DFT results

rhombohedral GaAuSeTe (No. 160) by rVV10 -> formation energy -0.05 eV per atom
trigonal Y<sub>2</sub>O (No. 164) by SCAN+rVV10 -> density of states within about 0.2 eV of the Fermi energy 0.980 states/eV per atom, mean Fermi speed 2.915 10⁵ m/s